[hybrid DFT (HSE06)] CrSb2F12 [P-1]: net moment = 0.27 μB per atom
[AM05] Cu2FeSSe2 [P3m1], +2% strain applied along the [11-20] axis: net moment = 0.30 μB per atom
[DFT (LDA)] HfVS3Se, sheet, on the lattice of HfSnS3Se: net moment = 0.17 μB per atom
[SCAN] Co2Pd [I4/mcm], cell parameters taken from Co2Cu: net moment = 1.39 μB per atom
[WC] GdPd2P2 [I4/mmm]: net moment = 1.38 μB per atom
[DFT (LDA)] Fe3CoB2 [Fmm2]: net moment = 0.86 μB per atom
[DFT (PBE)] HfMoSe4 [P-4m2]: net moment = 0.33 μB per atom
[DFT (PBEsol)] rhombohedral vanadium(III) oxide, -2.4% strain applied along the [0001] axis: net moment = 0.43 μB per atom
[DFT (PBE)] AsVTe4 [Cmmm], at 0.5 GPa: net moment = 0.15 μB per atom
[DFT (PBE)] Co2Cu3 [R-3m]: net moment = 0.63 μB per atom
[DFT (PBEsol)] Mg4ReN4 [P-43m], (001) in-plane biaxial strain of +3%, no out-of-plane cell relaxation: net moment = 0.20 μB per atom
[DFT (LDA)] monoclinic MnSb2S4 [C2/m]: net moment = 0.71 μB per atom
[DFT (PBEsol)] tetracobalt nitride (Co4N) [P-43m]: net moment = 0.82 μB per atom
[DFT (LDA)] MoFe2B4 [Immm], +0.75% biaxial strain in the (100) plane: net moment = 0.20 μB per atom
[DFT (LDA)] MnZnSb2O7 [C2], uniaxially strained by +1.6% along [010], zero transverse strain: net moment = 0.45 μB per atom
[DFT (PBE)] HfV2O6 [C2]: net moment = 0.22 μB per atom
[optB88-vdW] B2 MnZn [Pm-3m]: net moment = 0.00 μB per atom
[DFT (r2SCAN)] HfTi2VO8 [Pm], +0.8% strain applied along the [100] axis: net moment = 0.08 μB per atom
[hybrid DFT (HSE06)] Hf3VO8 [P-4m2]: net moment = 0.08 μB per atom
[vdW-DF2] CoCrGe2 [P2_1], -2% strain applied along the [001] axis: net moment = 0.25 μB per atom
[DFT (PBE)] CoFe [Cmmm], +0.5% uniaxial strain along [001]: net moment = 2.13 μB per atom [observed: unstrained CoFe (Pm-3m): saturation moment per atom 2.5 μB (0 K)]
[DFT (PBEsol)] Sr3ZrIrO7 [I4mm] (remark: doubtful): net moment = 0.04 μB per atom
[DFT (PBE)] Cr2PI [Pmn2_1], -1% strain applied along the [001] axis: net moment = 0.00 μB per atom
[DFT (PBE)] TaNbMo2Co12 [P-6m2], (0001) in-plane biaxial strain of +1%, no out-of-plane cell relaxation: net moment = 0.28 μB per atom